Calculated properties

PBEsol run on Ru, carbon interstitial (C(i)), in the lowest-lying minimum on its diffusion path (remark: a rival form or path lies close; this method missed its lab check) finished: relaxation volume ΔV_rel = 7.7 Å3
LAK on r2SCAN geometries run on amorphous oxide with a metal composition of In:Ga:Zn = 1:1:4, Zn atom (bonded to 4 O; 2.80 Å from the defect) at an O vacancy holding one H (charge +1; as H on metal; the missing O was bonded to 4 Zn; nearest metals Zn at 1.9 Å, Zn at 2.1 Å, Zn at 2.4 Å, Zn at 2.8 Å and Zn at 2.9 Å) (remark: such values missed their lab check; a learned potential made the glass) finished: ⁶⁷Zn NMR quadrupolar coupling parameter C_Q = 18.1 MHz
r2SCAN run on an extra Li atom in amorphous GeO2, charge +1, Fermi level at mid-gap, mean over cells' lowest sites (remark: not checked against measurements; a learned potential made the glass) finished: solution energy with respect to elemental bulk Li = -3.47 eV, insertion energy relative to an isolated Li atom = -5.04 eV
transition-state theory on r2SCAN+rVV10 run on a-HfO2 surface terminated by OH (6.7 nm⁻²), with Ru(dmbd)(CO)2 chemisorbed through loss of CO from Ru(dmbd)(CO)3, H2 adsorbed, 1.19 nm² periodic slab model (remark: not checked against measurements; one patch of a glass that a learned potential made; the precursor's own reaction is doubtful) finished: log10 of the first-order rate constant for molecular desorption in s⁻¹ at 350 °C = 13.0, log10 of the first-order rate constant for molecular desorption in s⁻¹ at 450 °C = 13.0
LDA + Kubo-Greenwood on PBEsol geometries run on amorphous Cu65Si35, melt-quenched, atoms at rest (remark: the same calculation in r2SCAN missed its lab check on glasses; a learned potential made the glass) finished: resistivity at 0 K = 105 μΩ-cm
r2SCAN + dilute-defect thermodynamics run on Rh2Si (space group Pnma), interstitial Rh, in an open site, not as a dumbbell, lowest such form found (remark: not checked against measurements) finished: apparent defect formation energy at 300 °C, stoichiometric composition = 4.14 eV, effective formation energy at 300 °C with 0.2 at.% excess Rh = 3.66 eV, effective formation energy at 300 °C with 0.2 at.% excess Si = 5.05 eV
rev-vdW-DF2 run on bare W(110), ordered monolayer of the sulfonic acid C8H18O3S (R-SO3H → RSO3* + ½ H2, R = octyl), 3.54 molecules per nm², 1 per cell (remark: this kind of calculation missed its lab check; such changes were mostly too negative) finished: work function difference (coated minus uncoated) = -3.11 eV
PBE0-D3(BJ)/SMD//B3LYP-D4 run on the aqueous cleavage of the Si-N bond of Si(OH)2F-NHSiH3 (a cluster model of silicon nitride) by water, 3 further explicit waters, in pure water, associative path (remark: this method missed its lab check; ωB97M-V's Si-N barriers are far below those from measured etch rates) finished: ΔG‡ at 25 °C (maximum rise in G from the reactants or any prior minimum) = 51.3 kJ mol⁻¹, log10 of the Eyring rate constant per bond (s⁻¹) in pure water at 25 °C = 3.8
ωB97M-V//ωB97X-D3(BJ) run on gas-phase dissociative ionization e⁻ + In(NMe2)2 → In(NMe2) + NMe2⁺ + 2 e⁻ (remark: not checked against measurements; a ground state's spin is unsure; the ion is taken intact, though it has a lower isomer) finished: thermochemical threshold at 0 K = 9.41 eV
scalar-relativistic LDA run on an isolated pair of neutral Cr and Zn atoms, lowest electronic state found, classical scattering by the repulsive part of the potential, by centre-of-mass energy (remark: not checked against measurements) finished: σm at 100 eV = 3.44 Å², σm at 300 eV = 2.06 Å², σm at 1000 eV = 1.07 Å², σm at 3000 eV = 0.561 Å²
HSE06 (partly with r2SCAN force constants) + T-matrix run on AlN, nitrogen-site arsenic (As(N)), charge state +2, 2 unpaired electrons (remark: not checked against measurements; the defect's scattering is probably a little low; a weak resonance can come from the cell's size; leaves out scattering by the defect's spin or reorientation; rough, as its electronic state depends on the k-points) finished: resonance frequency for phonon scattering = 2.7 THz
LAK on r2SCAN geometries run on a-InGaZnO4 (cooling rate 270 K/ps), O atom (bonded to 1 In and 2 Ga; 2.72 Å from the defect) at interstitial H (charge -1; as H on metal; nearest metals Ga at 1.6 Å, Ga at 2.2 Å, In at 2.2 Å, Ga at 2.8 Å and Zn at 3.0 Å) (remark: such values missed their lab check; a learned potential made the glass; usually not the lowest form at this charge) finished: ¹⁷O quadrupole coupling constant (C_Q) = 4.86 MHz
PBEsol run on antipolar orthorhombic (Pbca) ZrO2 with La on 12.5% of the cation sites and compensating vacancies on 3.12% of the O sites, with the dopants filling adjacent cation planes in turn, normal to the polar phase's c axis, no external stress, supercell composition Zr28La4O62 (remark: not checked against measurements; the antipolar phase is strongly distorted) finished: ΔE vs. monoclinic (P2_1/c) = -28.5 meV per formula unit
PBEsol run on polar o-ZrO2 co-doped on the cation sublattice with Y (12.5%) and Ta (12.5%), unstressed, one Zr24Y4Ta4O64 SQS, +P to −P along the lowest unconstrained path located, 32 f.u. switched (remark: not checked against measurements) finished: polarisation switching barrier = 20.2 meV per formula unit
PBE0-D3(BJ)//ωB97X-D3(BJ) run on dissociative electron capture by BaO to give Ba + O⁻ in the gas phase (remark: not checked against measurements) finished: thermochemical threshold at 0 K = 4.34 eV
rev-vdW-DF2 run on SiCl adsorbed on Si-terminated tetragonal MoSi2(112) precovered with 12.1 O per nm², 1.24 nm² cell (remark: the surface itself rearranges; the layer rearranges into a lower form than its reference; may include a further rebuilding of the surface) finished: d_min(Si_ads-Si_surf) = 2.39 Å, silicon–chlorine bond length in the adsorbate = 2.09 Å
B2GP-PLYP-D3(BJ)//ωB97X-D3(BJ) run on the gas-phase dissociative electron attachment e⁻ + SiMe2(NCO) → SiMe2⁻ + NCO (remark: not checked against measurements) finished: thermochemical threshold at 0 K = 3.85 eV
r2SCAN+rVV10 run on La-doped m-HfO2 (P21/c), 12.5 cat% La, with 3.12% compensating O vacancies, cell and ions relaxed to zero stress, single Hf28La4O62 SQS cell finished: La effective coordination number = 6.6, mean bond length of lanthanum atoms = 2.392 Å, Hf effective coordination number = 6.5, mean bond length of hafnium atoms = 2.123 Å, O effective coordination number = 3.3, mean bond length of oxygen atoms = 2.137 Å
PBEsol on r2SCAN+rVV10 geometries run on perovskite SrTiO3 with 6 Zr for Ti in 8 formula units, one quasi-random cell, stress-free, space group P21, pseudocubic axes a ≤ b ≤ c (remark: this method missed its lab check) finished: high-frequency dielectric constant along a = 4.95, ε∞ (E ∥ b) = 4.97, high-frequency dielectric constant along c = 4.81
PBEsol run on B-doped wurtzite Ga0.75Sc0.25N with B on 2.08% of cation sites, cell and ions relaxed to zero stress, single Ga35Sc12BN48 SQS cell (remark: not checked against measurements) finished: a-axis length = 3.257 Å, c-axis length = 5.168 Å
a collision-limit estimate on PBE0-D3(BJ) run on the gas-phase reaction Pb(NEt2)4 → Pb(NEt2)3 + NEt2 (remark: not checked against measurements) finished: maximum possible log10 k∞ at 200 °C, k∞ in s⁻¹ = 11.2, maximum possible log10 k∞ at 300 °C, k∞ in s⁻¹ = 13.0
rev-vdW-DF2 run on CHOH* -> COH* + H* on δ-Ni2Si(100) with Ni termination, in the b < a < c setting (remark: not checked against measurements) finished: energy change of the surface reaction, each species adsorbed on its own = 0.34 eV
PBEsol run on CdSnO3 with the perovskite structure, stress-free Pnma structure, pseudocubic axes a ≤ b ≤ c, single domain, 0 K, constant strain (remark: not checked against measurements; the gap is narrow, which makes responses unsure) finished: c-axis relative permittivity between −1 and +1 MV/cm = 90.2, change in c-axis polarization from 0 to 1 MV/cm = 7.89 μC/cm2, c-axis energy storage density (ESD) at 1 MV/cm = 3.54 J/cm³
r2SCAN run on GaN, tungsten interstitial (W(i)), net charge +4 e (remark: such values missed their lab check, which had only other elements) finished: Ga 2p XPS binding energy shift from the pristine host (initial-state approximation, one atom 2.4 Å away from the defect center) = 2.34 eV, initial-state ΔEB(Ga 2p) w.r.t. perfect crystal (avg. of 2 atoms at r = 2.6 Å from defect center, lower-valued of 2 site types at this r) = 2.12 eV, Ga 2p BE(defective) − BE(pristine), initial state only, single atom, higher-valued of 2 kinds of site at 2.6 Å from the defect centre = 2.25 eV, Ga 2p XPS binding energy shift from the pristine host (initial-state approximation, one atom 2.7 Å away from the defect center) = 2.25 eV, Ga 2p XPS binding energy shift from the pristine host (initial-state approximation, one atom 3.0 Å away from the defect center) = 1.65 eV, initial-state EB(defective) − EB(pristine) for Ga 2p, averaged over 2 atoms 3.6 Å from the defect center = 1.38 eV
RPBE//r2SCAN+rVV10 run on hydrogen-passivated (2×1) reconstruction of the germanium (001) surface, outside the reaction site, reaction GaCl3(g) → GaCl2* + Cl* (dissociative adsorption) at the two atoms of one dimer (bare Ge and bare Ge), 2.56 nm² simulation cell (remark: not checked against measurements) finished: energy of the product at the best site found, relative to the separated reactants = -1.21 eV
transition-state theory on r2SCAN+rVV10 run on amorphous Si3N4, surface groups: 4.3 NH2/nm² + 4.3 NH/nm², Mo(CO)6 adsorbed on a full inhibitor layer of methanesulfonic acid (bound by MeSO3H + NH2* → CH3SO3* + NH3; 3.4 per nm²), 1.16 nm² periodic slab model (remark: not checked against measurements; one patch of a glass that a learned potential made; the slab has a lower form; with estimated vibrations) finished: Arrhenius activation energy of molecular desorption at 250 °C = 0.55 eV, log10 of the prefactor of molecular desorption in s⁻¹ at 250 °C = 16.4, log10 of the first-order rate constant for molecular desorption in s⁻¹ at 150 °C = 9.8, log10 of the first-order rate constant for molecular desorption in s⁻¹ at 250 °C = 11.1, log10 of the first-order rate constant for molecular desorption in s⁻¹ at 350 °C = 11.9
ωB97X-D3(BJ) run on gaseous BOCl2⁺, singlet, rearranged, cation of: dichlorooxoboron finished: vibrational wavenumber in the harmonic approximation (mode 1 out of 6, lowest first) = 80 cm-1, vibrational wavenumber in the harmonic approximation (mode 2 out of 6, lowest first) = 377 cm-1, vibrational wavenumber in the harmonic approximation (mode 3 out of 6, lowest first) = 408 cm-1, vibrational wavenumber in the harmonic approximation (mode 4 out of 6, lowest first) = 548 cm-1, vibrational wavenumber in the harmonic approximation (mode 5 out of 6, lowest first) = 912 cm-1, vibrational wavenumber in the harmonic approximation (mode 6 out of 6, lowest first) = 1835 cm-1
PBEsol run on polar o-ZrO2 co-doped on the cation sublattice with La (12.5%) and Nb (12.5%), no applied stress, one quasirandom Zr24La4Nb4O64 supercell, single-domain homogeneous reversal by way of the T phase (P4_2/nmc) (remark: not checked against measurements; the polar phase is strongly distorted) finished: polarisation switching barrier = 13.2 meV per formula unit, E_reversed − E_initial (dopants fixed in place) = -3.0 meV per formula unit, c-axis spontaneous polarization, half the polarization change on switching = 39.5 μC/cm2
BEEF-vdW on rev-vdW-DF2 geometries run on pristine Au(111), ordered monolayer of the thiol C12H10S (R-SH → RS* + ½ H2, R = biphenyl-4-yl), packing density 3.92 molecules/nm², 2 per supercell (remark: this kind of calculation missed its lab check; without the metal adatoms that real thiolates bind; such changes were mostly too negative; without the herringbone reconstruction) finished: work function difference (coated minus uncoated) = -1.14 eV
ωB97X-D3(BJ) run on gaseous SiH2Cl⁺, singlet, cation of: chlorosilyl radical finished: central atom–ligand distance d(Si–H) = 1.466 Å, d(Si–Cl) = 1.943 Å, bond angle ∠(Cl–Si–H) = 118 degrees, H–Si–H valence angle = 123 degrees
LAK on r2SCAN geometries run on SnO2 (P42/mnm) with Sb on 2.08% of the Sn sites (5.7×10²⁰ cm⁻³), periodic array of neutral dopants, at the undoped r2SCAN lattice, no spin-orbit coupling (remark: not checked against measurements) finished: ΔE_VBM (doped minus undoped, host cores aligned) = -0.021 eV, unfolded spectral weight of the valence band maximum = 98 %, fraction of the valence band edge state on antimony = 0.0 %, shift of the conduction band minimum on doping, referenced to the host atomic cores = -0.101 eV, unfolded spectral weight of the conduction band minimum = 98 %, Sb contribution to the conduction band minimum = 3.2 %
TASK on r2SCAN geometries run on Nb-doped β-Ga2O3 (C2/m, 4.17% of Ga sites substituted, 1.6×10²¹ cm⁻³), r2SCAN cell dimensions of the dopant-free crystal, periodic neutral dopants on 6-coordinate sites with O ligands, local point group m, spin-orbit effects excluded (remark: not checked against measurements; dopant states pin the Fermi level, so the carrier count is an estimate) finished: M_rms·V_cell for dopant scattering of electrons (q = 0.67 Å⁻¹, states 1.21 eV from Ec) = 62 eV Å³